Calculated properties

* K$_2$CuBiBr$_6$ (space group #225): HSE06 computed smallest valence-to-conduction band gap at the same k-point 2.731 eV
* RbYOTe (space group #25), (001) in-plane biaxial strain of -2.25%, no out-of-plane cell relaxation: PET-OMat-S+D3(BJ) (machine-learned potential) (remark: without LO-TO splitting) highest-frequency Γ mode without LO–TO splitting 416 cm⁻¹
* Ba2TiSnO6 (space group P4/mmm), +1% uniaxial strain along [001]: MACE-MPA-0 (machine-learned potential) E$_{strained}$ − E$_{unstrained}$ 0.845 meV atom⁻¹, stress along the uniaxial loading direction (positive for tension) 1.935 GPa
* BePbSTe (space group #160): rev-vdW-DF2 a-axis length 3.415 Å, length of lattice vector c 27.52 Å, mass per unit volume 6.738 g/cm³, ⟨d$_{NN}$⟩ 2.373 Å